Simulation summary

We ran r2SCAN on Ni1 Pt1 Sn1 in P2$_1$/m, No. 11 and found that its net spin magnetisation including spin-orbit coupling is 0.10 μB per formula unit.
When Y5SiBi2 in Pnma is calculated with r2SCAN+rVV10, the net spin magnetisation including spin-orbit coupling is 1.04 μB per formula unit.